DFT results

Q: What does r2SCAN give for cerium replacing lithium in LiNbO3-type TaLiO₃?
A: The Bader charge of the Ce atom (defect charge +3) is 2.40 e, the Bader charge of the Ce atom (defect charge +2) is 2.14 e and the Bader charge of the Ce atom (defect charge +1) is 2.12 e.